First-principles data

WC in P-6m2 / PBEsol on rescaled r2SCAN geometries (remark: not checked against measurements) / bulk ballistic conductance per unit area along [2-1-10] at room temperature: 0.303 ×10¹⁵ S/m²
CoSi in P2₁3 / r²SCAN (remark: not checked against measurements) / bulk ballistic conductance per unit area along [111] at room temperature: 0.0674 ×10¹⁵ S/m²
TaN in P-6m2 / PBEsol + non-self-consistent spin-orbit coupling on rescaled r2SCAN geometries (remark: not checked against measurements) / bulk ballistic conductance per unit area along [0001] at room temperature: 0.0149 ×10¹⁵ S/m²
TiSi2 in Fddd, with a the shortest axis and c the longest / r²SCAN (remark: not checked against measurements) / bulk ballistic conductance per unit area along [10-1] at room temperature: 0.583 ×10¹⁵ S/m²
Mo₂N in I4₁/amd / PBEsol on rescaled r2SCAN geometries (remark: not checked against measurements) / bulk ballistic conductance per unit area along [110] at room temperature: 0.935 ×10¹⁵ S/m²
CoAl in Pm-3m / r2SCAN on rescaled PBEsol geometries (remark: not checked against measurements) / bulk ballistic conductance per unit area along [111] at room temperature: 0.379 ×10¹⁵ S/m²
PtSi in Pnma / PBEsol on rescaled r2SCAN geometries (remark: not checked against measurements) / bulk ballistic conductance per unit area along [001] at room temperature: 0.398 ×10¹⁵ S/m²
NiAl in Pm-3m / r²SCAN (remark: not checked against measurements) / bulk ballistic conductance per unit area along [111] at room temperature: 1.08 ×10¹⁵ S/m²
Ni₂Si in Pnma / PBEsol on rescaled r2SCAN geometries (remark: not checked against measurements) / bulk ballistic conductance per unit area along [010] at room temperature: 0.660 ×10¹⁵ S/m²
CoSi₂ in Fm-3m / r²SCAN (remark: not checked against measurements) / bulk ballistic conductance per unit area along [001] at room temperature: 0.793 ×10¹⁵ S/m²
MoSi₂ in I4/mmm / RPBE on rescaled r2SCAN geometries (remark: not checked against measurements) / bulk ballistic conductance per unit area along [010] at room temperature: 0.112 ×10¹⁵ S/m²
RuAl in Pm-3m / r²SCAN (remark: not checked against measurements) / bulk ballistic conductance per unit area along [1-21] at room temperature: 1.37 ×10¹⁵ S/m²
RhSi in P2₁3 / PBEsol on rescaled r2SCAN geometries (remark: not checked against measurements) / bulk ballistic conductance per unit area along [10-1] at room temperature: 0.101 ×10¹⁵ S/m²
Rh in Fm-3m / PBEsol + non-self-consistent spin-orbit coupling on rescaled r2SCAN geometries (remark: not checked against measurements) / bulk ballistic conductance per unit area along [100] at room temperature: 2.35 ×10¹⁵ S/m²
Pd2Si in P-62m / PBEsol + non-self-consistent spin-orbit coupling on rescaled r2SCAN geometries (remark: not checked against measurements) / bulk ballistic conductance per unit area along [1-210] at room temperature: 0.350 ×10¹⁵ S/m²
NbSi₂ in P6₂22 / PBEsol + non-self-consistent spin-orbit coupling on rescaled r2SCAN geometries (remark: not checked against measurements) / bulk ballistic conductance per unit area along [0001] at room temperature: 0.351 ×10¹⁵ S/m²